Calculated properties

RPBE at r²SCAN's lattice predicts that a Hf_Y-O_i pair in bixbyite Y2O3 (charge state +1, C1 symmetry) has a bond length O-O (at the defect) of 1.493 Å.